| crystal | system | functional | remark | result |
|---|---|---|---|---|
| Pt on W's site in amorphous W2N | mean over sites | r2SCAN | not checked against measurements; a learned potential made the glass; some hops end in hardly any well; sites were chosen for an easy hop of the host's atom | ΔE‡ for the hop into a neighboring W vacancy 1.16 eV |
| Cu on W's site in amorphous W50Si20N30 | mean over sites | PBEsol on r2SCAN geometries | not checked against measurements; a learned potential made the glass; the glass settled further at some sites; sites were chosen for an easy hop of the host's atom | ΔE‡ for the hop into a neighboring W vacancy 0.34 eV |
| K_W in a-WN | mean over sites | RPBE on r2SCAN geometries | not checked against measurements; a learned potential made the glass; only 1 site gave a value; sites were chosen for an easy hop of the host's atom | ΔE‡ for the hop into a neighboring W vacancy 0.28 eV; relative activation energy for vacancy hopping vs W (barrier difference less binding) -0.94 eV |
| Sn_W in a-W2C | mean over sites | r2SCAN | not checked against measurements; a learned potential made the glass; only 1 site gave a value; sites were chosen for an easy hop of the host's atom | ΔE‡ for the hop into a neighboring W vacancy 0.75 eV; relative activation energy for vacancy hopping vs W (barrier difference less binding) 0.36 eV |
| Rh_W in a-Ru46W28N26 | mean over sites | r2SCAN | not checked against measurements; a learned potential made the glass; only 2 sites gave a value; sites were chosen for an easy hop of the host's atom | ΔE‡ for the hop into a neighboring W vacancy 0.96 eV |
| Ag_W in a-WSi2 | mean over sites | PBEsol on r2SCAN geometries | not checked against measurements; a learned potential made the glass; other atoms move most in some hops; some hops end in hardly any well; sites were chosen for an easy hop of the host's atom | ΔE‡ for the hop into a neighboring W vacancy 0.71 eV |
| Rh on W's site in amorphous W36Si14N50 | mean over sites | r2SCAN | not checked against measurements; a learned potential made the glass; other atoms move most in some hops; the glass settled further at some sites; sites were chosen for an easy hop of the host's atom | ΔE‡ for the hop into a neighboring W vacancy 1.01 eV |
| Ge_W in a-W2N | mean over sites | RPBE on r2SCAN geometries | not checked against measurements; a learned potential made the glass; some hops end in hardly any well; only 1 site gave a value; sites were chosen for an easy hop of the host's atom | ΔE‡ for the hop into a neighboring W vacancy 2.36 eV; relative activation energy for vacancy hopping vs W (barrier difference less binding) -0.69 eV |
| La_W in a-WN | mean over sites | PBEsol on r2SCAN geometries | not checked against measurements; a learned potential made the glass; only 1 site gave a value; sites were chosen for an easy hop of the host's atom | ΔE‡ for the hop into a neighboring W vacancy 0.46 eV; relative activation energy for vacancy hopping vs W (barrier difference less binding) -0.96 eV |
| B on W's site in amorphous WN | mean over sites | RPBE on r2SCAN geometries | not checked against measurements; a learned potential made the glass; only 2 sites gave a value; sites were chosen for an easy hop of the host's atom | ΔE‡ for the hop into a neighboring W vacancy 0.99 eV |
| Rh_W in a-W4N | mean over sites | PBEsol on r2SCAN geometries | not checked against measurements; a learned potential made the glass; other atoms move most in some hops; sites were chosen for an easy hop of the host's atom | ΔE‡ for the hop into a neighboring W vacancy 0.56 eV |
| Au_W in a-W2C | mean over sites | RPBE on r2SCAN geometries | not checked against measurements; a learned potential made the glass; some hops end in hardly any well; only 2 sites gave a value; sites were chosen for an easy hop of the host's atom | ΔE‡ for the hop into a neighboring W vacancy 0.55 eV |
| Al_W in a-WSi2 | mean over sites | RPBE on r2SCAN geometries | not checked against measurements; a learned potential made the glass; sites were chosen for an easy hop of the host's atom | ΔE‡ for the hop into a neighboring W vacancy 0.68 eV |
| Y_W in a-WN | mean over sites | PBEsol on r2SCAN geometries | not checked against measurements; a learned potential made the glass; only 2 sites gave a value; sites were chosen for an easy hop of the host's atom | ΔE‡ for the hop into a neighboring W vacancy 0.34 eV; relative activation energy for vacancy hopping vs W (barrier difference less binding) -1.22 eV |
| Ga on W's site in amorphous W2N | mean over sites | PBEsol on r2SCAN geometries | not checked against measurements; a learned potential made the glass; some hops end in hardly any well; only 1 site gave a value; sites were chosen for an easy hop of the host's atom | ΔE‡ for the hop into a neighboring W vacancy 2.03 eV; relative activation energy for vacancy hopping vs W (barrier difference less binding) -1.05 eV |
| Sn_W in a-W4N | mean over sites | RPBE on r2SCAN geometries | not checked against measurements; a learned potential made the glass; only 1 site gave a value; sites were chosen for an easy hop of the host's atom | ΔE‡ for the hop into a neighboring W vacancy 0.39 eV; relative activation energy for vacancy hopping vs W (barrier difference less binding) -1.66 eV |